Compound & Case & Functional & Remark & IR intensity per cell with the field normal to the surface [km/mol] \\
\hline
α-cristobalite SiO2(101) with 4.9 single silanols per nm² & band of the Si-O stretch of O bonded to C and Si (mixed with the symmetric Si-C stretch of CH3 bonded to Si; one mode per cell) at the reacting site after the step O-H* + SiMe3(OEt) → O-SiMe2(OEt)* + CH4, 1.6 nm² cell & PBEsol & not checked against measurements; the product may have lower forms & 9.1 \\